Computed values

| Compound | Case | Method | Remark | Segregation energy from an interstitial site in bulk TiSi2 (negative if bound) (most stable site) [eV] |
|---|---|---|---|---|
| interstitial F at the coincidence interface of C54 TiSi2(001) with N-terminated TiN(111) | one solute atom per 1.38 nm², matched at 7:19 surface cells, rotated by 4.2°, TiN strained by -3.1% and -3.6%, with a the shortest axis and c the longest | r2SCAN | not checked against measurements; an idealized interface, with no sites tried inside the TiN | -2.79 |
| interstitial O at the coincidence interface of C54 TiSi2(001) with N-terminated wurtzite AlN(000-1) | 0.79 nm² per solute atom, 4:9 coincidence of surface unit cells, 0.1° in-plane rotation, strain in AlN of 2.5% and 1.9%, a-axis shortest and c-axis longest | PBEsol | not checked against measurements; an idealized interface, with no sites tried inside the AlN | -2.74 |